formula  system  method  remark  quadrupole coupling C_Q of ⁶⁷Zn [MHz]  field-gradient asymmetry η
amorphous InGaZnO4 generated with a cooling rate of 3 K/ps  Zn atom (bonded to 4 O; 3.47 Å from the defect) at interstitial H (charge +1; as a hydroxyl; nearest metals Zn at 2.4 Å, Zn at 2.4 Å, In at 2.6 Å, Zn at 2.7 Å and In at 2.9 Å)  DFT (r2SCAN)  such values missed their lab check; a learned potential made the glass  -16.9  0.18